Calculated properties

Q: What does ωB97M-V/SMD//B3LYP-D4 give for the second intermediate in the aqueous cleavage of the Hf-O bond of HfF$_3$-OHf(OH)$_3$ (a cluster model of HfO$_2$) by H$_2$O$_2$ (keeping its O-O bond) (3 further explicit waters, etchant at 1 mol/L, a path on which the metal first binds the new group; at this point: with the bond whole and a new group other than water on the metal)?
A: The Hf–O(leaving group) Wiberg bond index is 0.46, the IAO-derived charge of the hafnium center is 1.80 e and the IAO charge on the leaving O is -0.82 e.

Task: estimate the ωB97M-V/SMD//B3LYP-D4 result for the third transition state in the aqueous cleavage of the Hf-O bond of Hf(OH)3-OTi(OH)3 (a cluster model of doped or mixed HfO2) by HF2⁻ (3 further explicit waters, etchant at 1 mol/L, a path on which the metal first binds the new group; at this point: 2 H transfers).
Answer: Hf–O(leaving group) Wiberg bond index 0.57, IAO-derived charge of the hafnium center 1.77 e and IAO charge on the leaving O -0.84 e

Task: estimate the ωB97M-V/SMD//B3LYP-D4 result for the first-order saddle point for OH⁻-induced cleavage of the Hf-O bond of HfF$_3$-OHf(OH)$_3$ (HfO$_2$ cluster), in water (3 further explicit waters, etchant at 1 mol/L, hydrolysis; at this point: Hf-O breaks).
Answer: Hf–O(leaving group) Wiberg bond index 0.06, IAO-derived charge of the hafnium center 1.88 e and IAO charge on the leaving O -0.89 e

Q: What does ωB97M-V/SMD//B3LYP-D4 give for the third transition state in the aqueous cleavage of the Hf-O bond of Hf(OH)3-OZr(OH)3 (a cluster model of doped or mixed HfO2) by H2O2 (keeping its O-O bond) (3 further explicit waters, etchant at 1 mol/L, a path on which the metal first binds the new group; at this point: H transfer)?
A: The Hf–O(leaving group) Wiberg bond index is 0.47, the IAO-derived charge of the hafnium center is 1.68 e and the IAO charge on the leaving O is -0.83 e.